SnAgLi₂ (space group F-43m) | DFT (PBEsol) | N(E) within ~0.2 eV of E_F: 0.260 states/eV per atom | average Fermi velocity: 10.21 10⁵ m/s
Pt₂SbAs (space group P-6m2), biaxially strained by +2% in the (0001) plane | PW91 | average Fermi velocity: 7.355 10⁵ m/s
MoZrSe₄ (space group P2/m) | rev-vdW-DF2 | heat of formation: -0.8 eV per atom
SnCs₂Br₆ (space group Fm-3m) | DFT (PBE) | theoretical density: 4.030 g/cc | mean nearest-neighbour (NN) spacing: 2.951 Å | unit cell dimension a: 11.25 Å | average distance from the Br site to its first coordination shell: 2.657 Å; vs measured: a = 10.79 Å (J1_1 (K2PtCl6 type), diffraction)